Calculated properties

Ca2MgNi2 [Immm, No. 71] by r2SCAN => density of electronic states at εF 0.48 per eV per atom
Y4As2PSe [P2/m, No. 10] by r2SCAN => density of electronic states at εF 0.20 per eV per atom
MgPtBi [F-43m, No. 216] by r2SCAN => density of electronic states at εF 0.37 per eV per atom
NbPt6Cu [P4/mmm, No. 123] by r2SCAN => density of electronic states at εF 0.81 per eV per atom
Li8Pr7Ge10 [Cmmm, No. 65] by r2SCAN => density of electronic states at εF 0.14 per eV per atom
MgNiRhSb [F-43m, No. 216] by r2SCAN => density of electronic states at εF 0.60 per eV per atom
NiRu4Al5 [P4/mmm, No. 123] by r2SCAN => density of electronic states at εF 0.65 per eV per atom
Eu3InP3 [Pnma, No. 62] by r²SCAN+rVV10 => density of electronic states at εF 0.23 per eV per atom
CoInSn4 [C2/c, No. 15] by r2SCAN => density of electronic states at εF 0.42 per eV per atom
V3W2Si3 [Ibam, No. 72] by r2SCAN => density of electronic states at εF 0.65 per eV per atom
Rb3PaU2Te6 [C2/m, No. 12] by r²SCAN+rVV10 => density of electronic states at εF 0.29 per eV per atom
TiW2 [P-3m1] by r2SCAN => density of electronic states at εF 0.77 per eV per atom
SrYCu10 [Pmmm] by r2SCAN => density of electronic states at εF 0.46 per eV per atom
Nb5Rh [Cmmm, No. 65] by r2SCAN => density of electronic states at εF 0.78 per eV per atom
Ca3Pd3Ag [Cmcm, No. 63] by r2SCAN => density of electronic states at εF 0.37 per eV per atom
Ag8Zn3In2 [P2/m, No. 10] by r2SCAN => density of electronic states at εF 0.30 per eV per atom